Computed values

| Crystal | Space group | System | lab value | Functional | Remark | Net magnetic moment [μB per atom] |
|---|---|---|---|---|---|---|
| BaV2SnO6 | P4/mmm | - | - | TASK | - | 0.2 |
| rhodochrosite (manganese(II) carbonate) | R-3c | +2% axial strain along [0001] at fixed cross-section | - | DFT-LDA | - | 0.0 |
| Pd2Ni | I4/mmm | ferromagnetic (101) planes stacked antiferromagnetically | - | HSE03 | - | 0.0 |
| Pt4NiHg | P4/mmm | cell parameters taken from Pt4NiZn | - | GGA-PBEsol | - | 0.2 |
| ScV2BSi | Cmcm | - | - | GGA-PBE | - | 0.0 |
| Co2Pt2NiAl | C2/m | spins 120° spiral | - | vdW-DF2 | - | 0.0 |
| Mn2Pt3Au3 | Pmmm | - | - | DFT-LDA | - | 1.1 |
| CaCrCoC2 | I-4m2 | - | - | r²SCAN+rVV10 | - | 0.3 |
| Rh4NiFe5 | P3m1 | - | - | r²SCAN | - | 1.7 |
| Mn2Ga2Si | P-3m1 | spins ferromagnetic | - | vdW-DF2 | - | 0.8 |
| MgCr5Te8 | F-43m | - | - | r²SCAN | - | 1.1 |
| URhSn5 | P4/mmm | - | - | GGA-PBEsol | - | 0.3 |
| K3CrO8 | I-42m | - | - | LDA+U | - | 0.1 |
| ReRuFeAl | F-43m | - | - | PBEsol+SOC | - | 0.4 |
| SnV2S6 | C2/m | ferromagnetic (010) planes stacked antiferromagnetically | - | OFR2 | - | 0.0 |
| CuMn3Ag2 | Pm | - | - | GGA-PBEsol | - | 0.6 |
| FeRu4In5 | P4/mmm | - | - | r²SCAN | - | 0.3 |
| RhNi3Cu4 | I4/mmm | at 5 GPa | - | r²SCAN | - | 0.3 |
| Ta4CrFe3 | P4/mmm | - | - | GGA-PBEsol | - | 0.2 |
| TlIrCrO6 | P312 | - | - | BLYP | doubtful | 0.0 |
| TiRhCoCu | Pmmm | - | - | mBEEF | - | 0.2 |
| GdRhGa | P-62m | - | - | r²SCAN | - | 2.4 |
| Cu3Au-type MnPt3 | - | - | saturation moment per atom = 1.01 μB (Cu3Au type, 0 K, ordered state) | SCAN+rVV10 | - | 1.1 |
| LaFeO3 | P4mm | - | LaFeO3 (orthorhombic perovskite, Pnma): saturation moment per atom = 0.0088 μB (single crystal, in a saturating field, weak ferromagnetic moment of canted antiferromagnet) | PBEsol+SOC | - | 0.0 |